Task: estimate the PBEsol on r2SCAN geometries result for the midpoint of the slip by 1/2[1-11] on (110) in a random bcc W0.75Ta0.25 alloy (without segregation) (remark: not checked against measurements).
Answer: GSFE 1805 mJ/m²

Q: What does RPBE on r2SCAN geometries give for the midpoint of the slip by 1/3[1-100] on (0001) in a random hcp Ru0.833W0.167 alloy (without segregation) (remark: not checked against measurements)?
A: The GSFE is 740 mJ/m².